DFT-PBEsol run on InSb2 (indium antimonide) [P-3m1] finished: resistivity from phonons at 300 K (in the basal plane) = 18.56 μΩ cm, resistivity from phonons at 300 K (along c) = 15.37 μΩ cm, electron-phonon coupling constant λ = 1.089, electrons' mean free path at 300 K = 5.551 nm
DFT-PBEsol run on TaGe2 (tantalum germanide) [P4/nmm] finished: resistivity from phonons at 300 K (in the basal plane) = 19.09 μΩ cm, resistivity from phonons at 300 K (along c) = 63.94 μΩ cm, electron-phonon coupling constant λ = 0.377, electrons' mean free path at 300 K = 6.869 nm; vs experiment: TaGe2 (CrSi2 type, P6222): resistivity 35 μΩ cm (298 K); TaGe2 (P6222): resistivity 70.5 μΩ cm (298 K)
DFT-PBEsol run on Ti-Cu-Ag compound Ti4CuAg [P4/mmm] finished: resistivity from phonons at 300 K (in the basal plane) = 39.01 μΩ cm, resistivity from phonons at 300 K (along c) = 34.59 μΩ cm, electron-phonon coupling constant λ = 0.339, electrons' mean free path at 300 K = 5.168 nm
DFT-PBEsol run on Zr-Ag-Cu compound ZrAgCu [P-6m2] finished: resistivity from phonons at 300 K (in the basal plane) = 31.98 μΩ cm, resistivity from phonons at 300 K (along c) = 20.90 μΩ cm, electron-phonon coupling constant λ = 0.578, electrons' mean free path at 300 K = 4.306 nm
DFT-PBEsol run on Ti6AlSiC4 [P-6m2] finished: resistivity from phonons at 300 K (in the basal plane) = 17.84 μΩ cm, resistivity from phonons at 300 K (along c) = 64.59 μΩ cm, electron-phonon coupling constant λ = 0.253, electrons' mean free path at 300 K = 9.671 nm
DFT-r2SCAN run on V2W3C2N3 [P-6m2] finished: resistivity from phonons at 300 K (in the basal plane) = 51.69 μΩ cm, electron-phonon coupling constant λ = 0.445, electrons' mean free path at 300 K = 6.206 nm
DFT-r2SCAN run on BaZn [P4/mmm] finished: resistivity from phonons at 300 K (in the basal plane) = 27.07 μΩ cm, resistivity from phonons at 300 K (along c) = 27.07 μΩ cm, electron-phonon coupling constant λ = 0.564, electrons' mean free path at 300 K = 5.311 nm
DFT-PBEsol run on Sc-Hf-Cu compound ScHfCu4 [P4/mmm], in the unit cell of ScHfAu4 finished: resistivity from phonons at 300 K (in the basal plane) = 30.31 μΩ cm, resistivity from phonons at 300 K (along c) = 63.10 μΩ cm, electron-phonon coupling constant λ = 0.321, electrons' mean free path at 300 K = 7.010 nm
DFT-r2SCAN run on Ti3TaC2As2 [P3m1] finished: resistivity from phonons at 300 K (in the basal plane) = 46.59 μΩ cm, resistivity from phonons at 300 K (along c) = 53.97 μΩ cm, electron-phonon coupling constant λ = 0.533, electrons' mean free path at 300 K = 3.821 nm
DFT-r2SCAN run on Hf-In-Al compound Hf3In2Al [P4/mmm] finished: resistivity from phonons at 300 K (in the basal plane) = 12.48 μΩ cm, resistivity from phonons at 300 K (along c) = 46.63 μΩ cm, electron-phonon coupling constant λ = 0.329, electrons' mean free path at 300 K = 8.018 nm
DFT-PBEsol run on CdSc2O [R3m], on the lattice of MgSc2O finished: resistivity from phonons at 300 K (in the basal plane) = 42.30 μΩ cm, resistivity from phonons at 300 K (along c) = 164.8 μΩ cm, electron-phonon coupling constant λ = 0.513, electrons' mean free path at 300 K = 3.720 nm
DFT-r2SCAN run on Be-Cu compound BeCu2 [I4/mmm] finished: resistivity from phonons at 300 K (in the basal plane) = 3.729 μΩ cm, resistivity from phonons at 300 K (along c) = 5.187 μΩ cm, electron-phonon coupling constant λ = 0.270, electrons' mean free path at 300 K = 18.36 nm